orthorhombic Al4CoSr (space group Pmma) | r²SCAN | 3d-projected electron count per Co site in the occupied bands 8.1 | occupied Co 3d band centre relative to E_F -1.63 eV | 3p-projected electron count per Al site in the occupied bands 2.3 | occupied Al 3p band centre relative to E_F -3.01 eV
C12H8N2O4S3 (space group P-1) | r²SCAN+rVV10 | C–H nearest-neighbor distance 1.08 Å | O–N nearest-neighbor distance 1.23 Å | NN C–C separation 1.38 Å | C–S nearest-neighbor distance 1.77 Å | NN S–S separation 2.07 Å